Computed values

Within r2SCAN with HSE06 band edges, O on As's site in AgGa3As2Se2 (P-4m2) is found to have an unpaired electron count at charge +1 of 0.00 and an unpaired electron count at charge 0 of 1. Within r2SCAN with HSE06 band edges, a Fe_Zn center in Zn2GeSiP4 (I-4) (Wyckoff 2c, x = 0, y = 0.5, z = 0.25) is found to have an unpaired electron count at charge +1 of 5, an unpaired electron count at charge 0 of 4 and an unpaired electron count at charge -1 of 3.